Hf2Zr3C2N3 (Cm), neutral Zr vacancy (next to 3 C and 3 N), 30-atom cell, from the pure elements; r2SCAN-L (remark: doubtful: it includes the strain energy of another functional's geometry); defect formation enthalpy ΔH_f 5.01 eV